LDA gives AlB<sub>3</sub>N<sub>3</sub>P (space group #25) a calculated smallest direct gap of 1.438 eV.
In the lab, unstrained SiC (cubic, F-43m) shows a smallest direct gap of 6.0 eV (300 K). HSE06 predicts that wurtzite silicon carbide (biaxial ε<sub>∥</sub> = +1%, (0001) plane) has a calculated smallest direct gap of 4.973 eV.